Calculated properties

| formula | space group | theory | result |
|---|---|---|---|
| Zr5CuIn4 | P4/mmm | DFT-r2SCAN | electrons per atom (filled shells, In 5p) 2.3; band centre from the Fermi level (filled shells, In 5p) -2.82 eV |
| Ca$_2$AsCl | C2/c | r2SCAN+rVV10 | nearest neighbours (Ca–As) 2.86 Å; nearest neighbours (Ca–Cl) 2.97 Å |
| Mg$_4$Co$_7$P$_6$ | Im$\bar{3}$m | DFT-r2SCAN | states at the Fermi level 0.32 per eV per atom |
| FrNaHgF$_6$ | P312 | DFT-r2SCAN | electron mass (in the ab plane) 18 m_e |
| CuAlSe$_2$ | P4$_2$/m | r2SCAN+rVV10 | elastic constant (C16) 1.2 GPa |
| ordered Cs$_{0.5}$Rb$_{0.5}$NH$_2$ | Pm | r2SCAN+rVV10 | hole mass (along a) 1.3 m_e; hole mass (along b) 2.5 m_e; hole mass (normal to the ab plane) 19 m_e |
| LiGdMnO$_3$ | Cmcm | r2SCAN+U | electron density of states mass 0.83 m_e; effective density of conduction states at 300 K 1.9e+19 per cm³; distance to the next conduction band of its spin 2.79 eV; distance to the conduction bottom of the other spin 0.93 eV; hole mass 1.5 m_e; hole density of states mass 2.4 m_e |
| Ca$_3$Am$_2$Sb$_3$O$_{14}$ | C2/m | DFT-r2SCAN | calculated band gap with spin-orbit coupling 0.00 eV |
| La$_2$MnCrO$_6$ | P$\bar{1}$ | r2SCAN+U | Neel temperature 95 K; mean field temperature 137 K; Curie Weiss temperature -68 K; magnon bandwidth 30 meV; fastest magnon speed 6.0 km/s; slowest magnon speed 4.9 km/s |
| V$_3$Mo$_7$ | C2/m | DFT-r2SCAN | interband ε2 (3 eV) 23; interband ε2 (5 eV) 16 |
| C4H6AgN3O5 | No. 62 | r2SCAN+rVV10 | mean Bader charge (Ag) 0.75 e; mean Bader charge (C) 0.95 e; mean Bader charge (O) -0.84 e; mean Bader charge (N) -0.59 e; mean Bader charge (H) 0.23 e |
| ZnBe$_2$Se$_3$ | Cc | DFT-HSE06 | calculated band gap 3.53 eV |